fluorinated (-111) surface of monoclinic HfO<sub>2</sub> with 18.3 F atoms per nm², ligand transfer F* + BCl3 → Cl* + BFCl2, which hands Cl to a top Hf atom (originally bonded to 5 F and 3 O), 1.31 nm² cell | HSE06-D3(BJ)//r2SCAN+rVV10 (remark: not checked against measurements; the starting site has a lower form; the surface is metastable, as it has a lower form) | ΔE<sub>ads</sub> before reaction (negative if bound) -0.51 eV | reaction energy ΔE = E(separated products) − E(separated reactants), lowest-energy surface structure found -0.26 eV
Si(100)-(2×1):Cl with one Cl on each dimer atom, etch step Cl2(g) → Cl (held as an anion, near the surface but with no covalent bond to it) + Cl (on the site's own Si and its neighbour Si), with the surface's Si-Si parted (the first reaction of Cl2 near the Si-Si back bond of (*Si)2(*SiCl)SiCl), 1.18 nm² cell | HSE06-D3(BJ)//r2SCAN+rVV10 (remark: not checked against measurements) | ΔE<sub>ads</sub> before reaction (negative if bound) -0.19 eV | energy change from the separated reactants to the product -0.04 eV
adsorbate-free W(110), reaction HfCl4 → HfCl3* + Cl* (dissociative adsorption), 1.13 nm² cell | RPBE//r2SCAN+rVV10 (remark: not checked against measurements) | adsorption energy of the reactant before it reacts (negative values mean binding) -1.12 eV | energy change on going from the separated reactants to the product -0.66 eV | energy of the product at the best site found, relative to the separated reactants -1.17 eV
hydroxylated α-cristobalite SiO<sub>2</sub>(101) with 4.9 single silanols per nm², reaction O-SiH(NMe2)2* + NH3 → O-SiH(NH2)(NMe2)* + HNMe2 (co-reactant's ligand exchange; following O-H* + SiH(NMe2)3 → O-SiH(NMe2)2* + HNMe2; the grafted Si is bonded to one O of the surface), 1.63 nm² cell | r2SCAN+rVV10 (remark: not checked against measurements) | adsorption energy of the reactant before it reacts (negative values mean binding) -0.70 eV | ΔE<sub>rxn</sub> from the separated reactants to the separated products 0.26 eV | E<sub>rxn</sub> at the most stable site found (separated products vs. separated reactants) -0.11 eV | reaction energy ΔE, separated reactants → adsorbed products (before desorption) -0.52 eV | desorption energy of the gaseous product 0.78 eV
(010)-oriented β-Ga<sub>2</sub>O<sub>3</sub> with a hydroxylated surface, 5.8 terminal and 5.8 bridge-bonded OH per nm², reaction O-ZnEt* + H2O → O-Zn(OH)* + C2H6 (co-reactant's ligand exchange; following O-H* + ZnEt2 → O-ZnEt* + C2H6; the grafted Zn is bonded to one O and two OH of the surface), 1.37 nm² cell | HSE06-D3(BJ)//r2SCAN+rVV10 (remark: not checked against measurements) | adsorption energy of the reactant before it reacts (negative values mean binding) -0.78 eV | ΔE<sub>rxn</sub> from the separated reactants to the separated products -1.00 eV | E<sub>rxn</sub> at the most stable site found (separated products vs. separated reactants) -1.13 eV | reaction energy ΔE, separated reactants → adsorbed products (before desorption) -1.23 eV | desorption energy of the gaseous product 0.23 eV
Si0.5Ge0.5(100)-(2×1), with one Cl on each dimer atom, etch step (*Si)SiCl3 + H(g) → *Si• + SiHCl3(g) (H• breaking the last Si-Si back bond; once the site has reacted with 2 Cl2), 1.22 nm² cell | r2SCAN+rVV10 (remark: not checked against measurements; includes the strain of a crowded layer; one random arrangement of the alloy) | ΔE<sub>ads</sub> before reaction (negative if bound) -0.07 eV
clean Ge(001)-2×1, reaction SbH3(g) → SbH2* + H* (dissociative adsorption) at neighbouring atoms of two dimers in one row (bare Ge and bare Ge), 2.56 nm² cell | rev-vdW-DF2//r2SCAN+rVV10 (remark: not checked against measurements) | adsorption energy of the reactant before it reacts (negative values mean binding) -0.64 eV | energy change on going from the separated reactants to the product -1.40 eV
diamond(111), with one H on each top C atom, etch step (*C)3CH + H2O(g) → (*C)3C(OH) + H2(g) (H2O replacing H), 0.88 nm² cell | HSE06-D3(BJ)//r2SCAN+rVV10 with a ωB97M-V cluster correction (remark: not checked against measurements) | ΔE<sub>ads</sub> before reaction (negative if bound) -0.10 eV | ΔE<sub>rxn</sub> (separated reactants → separated products) 0.91 eV | reaction energy before product desorption, relative to the separated reactants 0.85 eV | product desorption energy 0.06 eV